Computed values

* interstitial O near the interface of SiO2 on Si(111), 2.5 Å into the Si from interface 2, bonded to 2 Si at charge 0: TASK (remark: one site in one model; shallow levels aren't counted) equilibrium charge state for any Fermi level position in the Si gap 0.00 e